DFT results

amorphous SiO2 with 4.1 OH per nm², reaction O-[C4H12NSi]* + AlMe2(OiPr) → O-AlMe(OiPr)* + [C4H12NSi]Me (AlMe2(OiPr) = isopropoxodimethylaluminium) at a full inhibitor layer of bis(dimethylamino)dimethylsilane (bound by SiMe2(NMe2)2 + H* → SiC4H12N* + C2H7N; 2.1 per nm²), less one molecule per cell,, 1.45 nm² cell, gas at 10 Pa by transition-state theory on optB88-vdW//r2SCAN+rVV10 (remark: not checked against measurements; one patch of a glass that a learned potential made; the reference layer relaxed to a lower form; the slab has a lower form; with estimated vibrations) -> log10 of the rate constant from the adsorbed state in s⁻¹ at 250 °C -9.5